At the HSEsol level, Cr₆InP in Pm3̄ (constrained to the Cr₆AlP lattice) shows a VRH Poisson's ratio of 0.307, an isotropic aggregate V_P of 7.678 km s⁻¹, a speed of sound (shear waves, polycrystal) of 4.051 km s⁻¹ and a Debye temperature from elastic constants of 609.3 K.

At the MACE-MPA-0 (machine-learned potential) level, BaHfNaNbO₆ in F4̄3m shows a cell volume per atom of 13.9 A^3/atom.

At the MACE-MPA-0 (machine-learned potential) level, Ir₂MgSe₆ in Cmmm shows a formation energy from the elements of -0.16 eV per atom.

At the r²SCAN level, Ca₂S₆SnZr in P2₁/c shows a hole conductivity effective mass (directional harmonic mean) of 0.626 mₑ.

According to DFT-LDA, MgCo2B2 in I4/mmm has a density of states within about 0.2 eV of the Fermi energy of 0.280 states/eV per atom.

According to r²SCAN, RbKC2 in Cc has an average electron effective mass of 1.56 mₑ.

According to GGA-PBEsol, LuO₂Rb in R3̄m (constrained to the RbScO₂ lattice) (remark: without LO-TO splitting) has a maximum zone-center phonon frequency (no LO-TO splitting) of 544 1/cm.

At the r2SCAN+rVV10 level, TiRuAl in Amm2 (-1.5% uniaxial strain along [001]) shows a density of states within about 0.4 eV of the Fermi energy of 0.950 states/eV per atom.

According to MS2, InMnTi₂ in P4/mmm (pressurized to 4 GPa) has a density of states within about 0.2 eV of the Fermi energy of 0.363 states/eV per atom and an avg. Fermi velocity v_F of 2.675 10⁵ m/s.

At the r²SCAN level, GaHf₄O₈ in F4̄3m shows a density of states within about 0.4 eV of the Fermi energy of 0.229 states/eV per atom.

At the PET-OMAD-S (machine-learned potential) level, SnPdTe3Se in P3m1 (remark: without LO-TO splitting) shows a maximum zone-center phonon frequency (no LO-TO splitting) of 183 1/cm.

According to PBEsol+DMFT, NbS₅Se₃Sn₃ in Cm has a maximum long-time d-shell magnetic moment in the paramagnetic phase of 0.307 Bohr magnetons, an instantaneous d-shell moment (maximum over sites) of 1.668 Bohr magnetons and an effective mass enhancement of 1.126.